With r2SCAN meta-GGA, we obtain for LaRu4Sb12 in Im-3 a calculated density of 8.18 g/cm3, an energy relative to competing phases of -28 meV per atom, a cohesive energy per atom of 3.92 eV atom⁻¹ and a Fermi-level density of states of 0.49 per eV per atom.
Calculations on GeSe2Sr in Pmc2_1 with r2SCAN+rVV10 yield a calculated density of 5.12 g/cm3, an energy relative to competing phases of 42 meV per atom and a cohesive energy per atom of 4.15 eV atom⁻¹.
With r2SCAN+rVV10, we obtain for GeInTe3 in P-31m a calculated density of 5.94 g/cm3, an energy relative to competing phases of -25 meV per atom and a cohesive energy per atom of 3.11 eV atom⁻¹.
Calculations on Dy3Fe6Ge5 in Immm with r2SCAN meta-GGA yield a calculated density of 8.49 g/cm3, an energy relative to competing phases of 67 meV per atom and a Fermi-level density of states of 0.31 per eV per atom.
With r2SCAN meta-GGA, we obtain for Pb2ScSbO6 in Imm2 a calculated density of 8.30 g/cm3, an energy relative to competing phases of 23 meV per atom and a cohesive energy per atom of 4.98 eV atom⁻¹.
With r2SCAN meta-GGA, we obtain for Ag6Al5 in Cm a calculated density of 7.17 g/cm3, an energy relative to competing phases of 37 meV per atom, a cohesive energy per atom of 3.21 eV atom⁻¹ and a Fermi-level density of states of 0.32 per eV per atom.
With r2SCAN+U, we obtain for CuMn2O6 in P-31m a calculated density of 5.26 g/cm3, an energy relative to competing phases of 151 meV per atom and a Fermi-level density of states of 0.41 per eV per atom.
With r2SCAN meta-GGA, we obtain for Al2GeMgN4 in I-4 a calculated density of 3.90 g/cm3 and a cohesive energy per atom of 5.12 eV atom⁻¹.
With r2SCAN+U+rVV10, we obtain for Mn3O12Se4 in P2_1/c a calculated density of 4.42 g/cm3 and an energy relative to competing phases of 68 meV per atom.
With r2SCAN meta-GGA, we obtain for Ag2Al3Ba in P6/mmm a calculated density of 5.57 g/cm3, an energy relative to competing phases of 32 meV per atom and a Fermi-level density of states of 0.32 per eV per atom.
Calculations on Co8Ge in I4/mmm with r2SCAN meta-GGA yield a calculated density of 9.00 g/cm3, an energy relative to competing phases of 48 meV per atom, a cohesive energy per atom of 4.61 eV atom⁻¹ and a Fermi-level density of states of 0.63 per eV per atom.
Calculations on Hf2Si in I4/mcm with r2SCAN meta-GGA yield a calculated density of 11.50 g/cm3, an energy relative to competing phases of -75 meV per atom, a cohesive energy per atom of 6.59 eV atom⁻¹ and a Fermi-level density of states of 0.38 per eV per atom. In experiments on it, the density is 11.7 g/cm³ (C16, X-ray density).
With r2SCAN meta-GGA, we obtain for AuCaP in P6_3/mmc a calculated density of 7.15 g/cm3, an energy relative to competing phases of -86 meV per atom, a cohesive energy per atom of 3.97 eV atom⁻¹ and a Fermi-level density of states of 0.05 per eV per atom.
Calculations on CoMgO2 in P4/mmm with r2SCAN+U yield a calculated density of 5.05 g/cm3 and an energy relative to competing phases of -3 meV per atom.
With r2SCAN meta-GGA, we obtain for OS2Y2 in C2/m a calculated density of 3.80 g/cm3, an energy relative to competing phases of 85 meV per atom and a cohesive energy per atom of 6.27 eV atom⁻¹.
Calculations on Te4V3 in C2/m with r2SCAN meta-GGA yield a calculated density of 6.42 g/cm3, an energy relative to competing phases of 0 meV per atom, a cohesive energy per atom of 3.89 eV atom⁻¹ and a Fermi-level density of states of 0.60 per eV per atom.